DFT results

1. LiBaLaTeO6 (R3): r²SCAN+rVV10 calculated VBM–CBM gap 4.1 eV
2. GaV12O30 (Pmm2): DFT (r2SCAN) calculated VBM–CBM gap 0.0 eV
3. Na7NbO6 (P213): hybrid DFT (HSE06) calculated VBM–CBM gap 3.5 eV
4. NbO(PO4) (Cc): DFT (r2SCAN) calculated VBM–CBM gap 3.7 eV
5. Ru2InSb5 (Pc): r²SCAN+rVV10 calculated VBM–CBM gap 0.0 eV
6. BeV2O6 (P2): hybrid DFT (HSE06) calculated VBM–CBM gap 4.3 eV
7. LaRh2Ga2 (P4/nmm): DFT (r2SCAN) calculated VBM–CBM gap 0.0 eV
8. MgIr2Zn5 (P4/mmm): hybrid DFT (HSE06) calculated VBM–CBM gap 0.0 eV
9. IrCu2Ag (Fm-3m): DFT (r2SCAN) calculated VBM–CBM gap 0.0 eV
10. SrCaS2 (I4_1/amd): DFT (r2SCAN) calculated VBM–CBM gap 2.9 eV
11. Ga6S11 (P1), spin-paired calculation: r²SCAN+rVV10 calculated VBM–CBM gap 2.2 eV
12. Na2HfS3 (C2/c): r²SCANh calculated VBM–CBM gap 3.1 eV
13. SrMnGeO5 (C2/c): r²SCAN+U calculated VBM–CBM gap 1.6 eV
14. AlCrGeSe5 (P2_1/c): r²SCAN+rVV10 calculated VBM–CBM gap 1.3 eV
15. Fe2Co4AlSi (P4/mmm): DFT (r2SCAN) calculated VBM–CBM gap 0.0 eV
16. Pd3InSi4 (Pm): DFT (r2SCAN) calculated VBM–CBM gap 0.0 eV
17. K4MnGa3O8(OH)4 (P-4): DD-r²SCANH with spin-orbit coupling calculated VBM–CBM gap 3.6 eV
18. TlAgPb2Te2 (P3m1): HSE06 with spin-orbit coupling calculated VBM–CBM gap 0.4 eV
19. B6C2F12 (R-3): HSE06+D3 calculated VBM–CBM gap 8.4 eV
20. In3As5O12 (I-43m): r²SCAN+rVV10 calculated VBM–CBM gap 3.1 eV
21. P3N5 (P2_1/c): DFT-PBEsol calculated VBM–CBM gap 3.0 eV [experiment: P3N5 (amorphous): optical gap = 5.1 eV (film, approximate value)]
22. CaZrP2 (R-3m): hybrid DFT (HSE06) calculated VBM–CBM gap 0.0 eV
23. Cd2CoO4 (Fddd): DFT (r2SCAN) calculated VBM–CBM gap 0.9 eV
24. BaSn2Sb2 (Pnma): r²SCAN+rVV10 calculated VBM–CBM gap 0.0 eV
25. HfO2 (Pa-3): hybrid DFT (HSE06) calculated VBM–CBM gap 5.5 eV [experiment: HfO2 (phase not stated): band gap = 5.9 eV]
26. Be4BP (I4_1/amd): hybrid DFT (HSE06) calculated VBM–CBM gap 0.1 eV
27. α-MgH2: hybrid DFT (HSE06) calculated VBM–CBM gap 4.8 eV
28. Ca3P2 (R-3c): hybrid DFT (HSE06) calculated VBM–CBM gap 2.2 eV
29. AgCu2O4 (I4_1/a): DFT (r2SCAN) calculated VBM–CBM gap 0.0 eV
30. GaSbO4 (P2_12_12): r²SCAN+rVV10 calculated VBM–CBM gap 2.3 eV
31. Zn3O (P-6m2): DFT (r2SCAN) calculated VBM–CBM gap 0.0 eV
32. Ba2CuTaTe5 (P-1): DFT (r2SCAN) calculated VBM–CBM gap 0.0 eV